{"formula": "Ca5GeP2", "sg": "Pnma, orthorhombic", "xc": "DFT (r2SCAN)", "computed energy band gap [eV]": 0.88}
{"formula": "copper manganese rhodium oxide CuMnRhO4", "sg": "Imma, orthorhombic", "xc": "hybrid DFT (HSE06)", "computed energy band gap [eV]": 0.72}
{"formula": "Sr3Au2O4", "sg": "Pnma", "xc": "DFT (r2SCAN)", "computed energy band gap [eV]": 1.38}
{"formula": "lithium mercury oxide Li2HgO2", "sg": "R-3m, rhombohedral", "xc": "hybrid DFT (HSE06)", "computed energy band gap [eV]": 3.32}
{"formula": "NdSc(BH4)6", "sg": "Fm-3, cubic", "xc": "r2SCANh", "remark": "4f levels left out", "computed energy band gap [eV]": 5.17}
{"formula": "KSb", "sg": "P21/c", "xc": "r2SCAN+rVV10", "computed energy band gap [eV]": 0.94, "measured": "band gap 0.9 eV"}
{"formula": "niobium vanadium oxide NbVO5", "sg": "Pnma, orthorhombic", "xc": "hybrid DFT (HSE06)", "computed energy band gap [eV]": 3.27}
{"formula": "Mg3O2(SeO3)", "sg": "P-1", "xc": "r2SCAN+rVV10", "computed energy band gap [eV]": 4.39}
{"formula": "bismuth iridium vanadium telluride Bi2IrVTe6", "sg": "R-3m, rhombohedral", "xc": "r2SCAN+rVV10", "computed energy band gap [eV]": 0.00}
{"formula": "calcium magnesium gallium nitride CaMg2Ga2N4", "sg": "Cm, monoclinic", "xc": "DFT (r2SCAN)", "computed energy band gap [eV]": 2.18}
{"formula": "lithium barium gallium antimonide LiBa4GaSb4", "sg": "P21, monoclinic", "xc": "r2SCAN+rVV10", "computed energy band gap [eV]": 0.72}
{"formula": "yttrium tin vanadium sulfide YSnVS5", "sg": "C2/m, monoclinic", "xc": "r2SCAN+rVV10", "computed energy band gap [eV]": 0.00}
{"formula": "Na3CdOF3", "sg": "P4/mmm, tetragonal", "xc": "GW (G0W0@HSE06)", "computed energy band gap [eV]": 3.37}
{"formula": "vanadium selenide V2Se3", "sg": "R-3c, rhombohedral", "xc": "r2SCAN+rVV10", "computed energy band gap [eV]": 0.00}
{"formula": "gallium iridium oxide Ga2IrO6", "sg": "P312, trigonal", "xc": "hybrid DFT (HSE06)", "computed energy band gap [eV]": 1.09}
{"formula": "Bi3GaSe6", "sg": "P21/m", "xc": "r2SCAN+rVV10", "computed energy band gap [eV]": 0.96}
{"formula": "Cu3GeO4", "sg": "C2/m, monoclinic", "xc": "hybrid DFT (HSE06)", "computed energy band gap [eV]": 2.14}
{"formula": "Mg11Mn7Fe2GaRhSnGe7O40", "sg": "R3m, rhombohedral", "xc": "r2SCAN+U", "computed energy band gap [eV]": 1.46}
{"formula": "CuHfO3", "sg": "P63cm", "xc": "r2SCAN+U", "computed energy band gap [eV]": 1.07}
{"formula": "B3NO6", "sg": "P1, triclinic", "xc": "GW (G0W0@HSE06)", "computed energy band gap [eV]": 6.15}
{"formula": "orthorhombic bismuth vanadate", "xc": "hybrid DFT (HSE06)", "computed energy band gap [eV]": 3.73}
{"formula": "BeSc2GaZrN5", "sg": "P3m1", "xc": "hybrid DFT (HSE06)", "computed energy band gap [eV]": 1.88}
{"formula": "Ru3AlSb4", "sg": "Pm", "xc": "r2SCAN+rVV10", "computed energy band gap [eV]": 0.00}
{"formula": "molybdenum nickel iridium silicide MoNiIrSi2", "sg": "Pmc21, orthorhombic", "xc": "DFT (r2SCAN)", "computed energy band gap [eV]": 0.00}
{"formula": "GeO2 (germanium dioxide)", "sg": "Pnma, orthorhombic", "xc": "DD-RSH-CAM with spin-orbit coupling", "computed energy band gap [eV]": 6.83, "measured": "GeO2 (rutile, P42/mnm): band gap 4.68 eV"}
{"formula": "MnCoAsF", "sg": "R-3m, rhombohedral", "xc": "r2SCAN+rVV10", "computed energy band gap [eV]": 0.00}
{"formula": "La3Rh2Pt", "sg": "P21/m", "case": "no spin", "xc": "DFT (r2SCAN)", "computed energy band gap [eV]": 0.00}
{"formula": "CuGe2As3", "sg": "Cc", "xc": "HSE06 with spin-orbit coupling", "computed energy band gap [eV]": 0.00}
{"formula": "VSi19CN29H10", "sg": "P1, triclinic", "xc": "DFT (r2SCAN)", "computed energy band gap [eV]": 0.84}
{"formula": "platinum gold iridium oxide Pt2Au2IrO5", "sg": "Pmn21, orthorhombic", "case": "NSP calculation", "xc": "DFT (r2SCAN)", "computed energy band gap [eV]": 0.00}
{"formula": "elpasolite-type Rb2NaAlF6", "xc": "hybrid DFT (HSE06)", "computed energy band gap [eV]": 9.46}
{"formula": "GaTe3Cl4", "sg": "P1, triclinic", "xc": "hybrid DFT (HSE06)", "computed energy band gap [eV]": 1.71}